compound	system	theory	remark	result
(2×1)-reconstructed Si(100) carrying one F on every dimer atom	etch step F2(g) → F (on a further Si and a further Si) + F (on its neighbour Si), with the surface's Si-Si parted (the first reaction of F2 near the Ge-Si dimer bond of (*Si)2(*SiF)GeF; Ge in place of the reacting Si atom), 1.18 nm² cell	HSE06-D3(BJ)//r2SCAN+rVV10	not checked against measurements	adsorption energy before reaction (negative if bound) 0.02 eV; reaction energy (from the separated reactants to the product) -5.61 eV
OH-terminated amorphous SiO2 (4.1 OH/nm²)	reaction O-H* + SiH3(NEt2) → O-SiH3* + HNEt2 (first ligand exchange), 1.45 nm² cell	rev-vdW-DF2//r2SCAN+rVV10	not checked against measurements; one patch of a glass that a learned potential made	adsorption energy before reaction (negative if bound) -1.10 eV; reaction energy (from the separated reactants to the separated products) -0.64 eV; reaction energy (from the separated reactants to the separated products, at the best site found) -0.76 eV; reaction energy (from the separated reactants to the adsorbed products, before desorption) -1.14 eV; desorption energy of the gaseous product 0.50 eV